At the rev-vdW-DF2 level, the band of the antisymmetric Si-O stretch of O bonded to two Si (one mode per cell) at the reacting site after the step O-H* + SiH2I2 → O-SiH2I* + HI on Q³ α-cristobalite SiO$_{2}$(101) surface (4.9 SiOH nm⁻²) (lateral cell size 1.6 nm²) (remark: not checked against measurements; the product may have lower forms) shows a per-cell infrared absorption intensity for light polarized normal to the surface of 290 km/mol.
According to rev-vdW-DF2, the band of the Si-H stretch of SiH bonded to three Si (one mode per cell) at the reacting site before the step Si-H* + HfCl4 → Si-HfCl3* + HCl on H-terminated Si(110) (one H per surface Si atom) (lateral cell size 1.3 nm²) (remark: not checked against measurements) has a per-cell infrared absorption intensity for light polarized normal to the surface of 9.6 km/mol.